{"formula": "cubic Rb2TeBr6", "case": "using the Cs2TeBr6 cell parameters", "xc": "r2SCAN", "harmonic mean of the directional hole effective masses [m_0]": 1.789}